wurtzite AlN (space group P63mc), Ca on Al's site next to O on N's site, charge +1, spin 1/2, about C1 symmetry, nucleus: Ca with 4 N at 2.16 to 2.86 Å and 1 O at 2.20 Å, part of the defect, 2.22 Å from the atom with the most spin
functional: HSE06
remark: the isotropic part lacks core polarization
⁴³Ca Fermi contact coupling: -24.5 MHz
anisotropic ⁴³Ca hyperfine constant b (A∥ = a + 2b): -7.26 MHz